DFT results

Formula  Space group  Theory  Result
monoclinic silicon monoselenide  C2, #5  r2SCAN+rVV10  mean Bader charge (Si) 1.11 e; mean Bader charge (Se) -1.11 e
tetragonal ThIr2Zn2  P4/mmm, #123  DFT-r2SCAN  permittivity at 633 nm (ε1) 1.7; permittivity at 633 nm (ε2) 31
Ni5Sb  Cmmm  DFT-r2SCAN  interband ε2 (3 eV) 8.9; interband ε2 (5 eV) 8.2
tetragonal BaNi2Sn2  P4/nmm, #129  DFT-r2SCAN  permittivity at 633 nm (ε1) -4.0; permittivity at 633 nm (ε2) 10